First-principles data

[DFT-r2SCAN] amorphous InGaZnO4 of low density (5.24 g/cm³), O atom (bonded to 1 In, 1 Ga and 1 Zn; 3.69 Å from the defect) at an O vacancy (charge +2; the missing O was bonded to 2 In, 1 Ga and 1 Zn; nearest metals Zn at 1.9 Å, Ga at 2.0 Å, In at 2.3 Å, In at 3.1 Å and In at 3.6 Å) (remark: such values missed their lab check; a learned potential made the glass; includes a lasting rearrangement of the glass): oxygen-17 quadrupolar coupling C_Q = 4.12 MHz, asymmetry parameter of the nuclear quadrupole interaction = 0.26